First-principles data

## hexagonal InGaO<sub>3</sub> (P6<sub>3</sub>/mmc, #194), Ru<sub>Ga</sub>, 1 in 6
PBEsol+DMFT results
max. long-lived d moment (PM state): 2.673 μ_B
largest instantaneous d-shell magnetic moment: 2.818 μ_B

## MgZnGeO<sub>4</sub> (Imma, #74)
PBEsol results
formation energy per atom: -2.03 eV/atom

## MgAg2Zn (Fm-3m), Cd substituting for Mg, 1 in 8
HSE06 results
substitutional energy: 0.47 eV

## V<sub>2</sub>O<sub>5</sub> (Fdd2, #43), N<sub>O</sub> (site 1 of 3), 10% N
rev-vdW-DF2+U results
theoretical ε(lowest unoccupied) − ε(highest occupied): 0.542 eV

## Hf<sub>2</sub>TaS<sub>4</sub>Se<sub>2</sub> (C2/m, #12), two-dimensional crystal, 1 layer
r²SCAN+SOC results
average DOS within approximately ±0.2 eV of the Fermi level: 0.338 states/eV per atom

## B4 MgSe, Rh<sub>Mg</sub>, 1 in 24
HSE06 results
theoretical largest eigenvalue gap in the neighborhood of the Fermi level: 2.341 eV
theoretical ε(lowest unoccupied) − ε(highest occupied): 2.341 eV
total spin magnetic moment of the cell: 3 μ_B
maximum local spin moment: 1.969 μ_B
measured: undoped MgSe (zinc blende, F-43m): band gap = 4.05 eV (300 K)

## CaSeO<sub>3</sub> (P2<sub>1</sub>/c, #14), Sb<sub>Se</sub>, 1 in 8
TM results
remark: doubtful: it includes the strain energy of another functional's geometry
substitutional energy: 0.29 eV

## ScZr<sub>5</sub>N<sub>6</sub> (010) (C2/m, #12), 4.8 Å film
r²SCAN+D3(BJ) results
work function: 2.92 eV

## HfZr<sub>2</sub>CN<sub>2</sub> (110) (I4/mmm, #139), 11.4 Å film
r2SCAN results
work function: 2.42 eV

## Ca<sub>3</sub>Pt<sub>2</sub>Rh<sub>2</sub>Ge<sub>4</sub> (Immm, #71), v<sub>Ca</sub><sup>0</sup> (12-fold site), 33-atom cell
HSE12s results
average DOS within approximately ±0.4 eV of the Fermi level: 0.324 states/eV per atom

## Mo3WS4Se4 (Pm)
r²SCAN+D3(BJ) results
strong-absorption onset (α = 10 μm⁻¹): 1.842 eV
optical reflectance for 589 nm light: 40.08 %
refractive index at a wavelength of 589 nm: 4.396
optical constant k at λ = 589 nm: 0.480
refractive index at a wavelength of 193 nm: 1.636
optical constant k at λ = 193 nm: 2.345

## alpha-quartz SiO<sub>2</sub>, Li<sub>Si</sub>, 8.33% Li
PBEsol results
total spin magnetic moment of the cell: 3 μ_B
maximum local spin moment: 0.525 μ_B

## IrCo<sub>2</sub>Ni, (11-20) slab, about 8 Å thick, with Pt for the outermost Co
HISS results
total magnetic moment per atom: 1.18 Bohr magnetons per atom

## BaSn2Te3 (C2/c), (010) surface, 9.9 Å film
r2SCAN results
ionisation energy: 4.28 eV

## CoGa<sub>4</sub>Al (I4/mcm, #140), Al<sub>Ga</sub><sup>0</sup>, 24-atom cell, from the pure elements
r²SCAN-L results
remark: doubtful: it includes the strain energy of another functional's geometry
defect formation enthalpy ΔH<sub>f</sub>: -0.19 eV

## Ti<sub>2</sub>Ni<sub>2</sub>GeSi (Pmc2<sub>1</sub>, #26)
HISS results
average DOS within approximately ±0.4 eV of the Fermi level: 0.198 states/eV per atom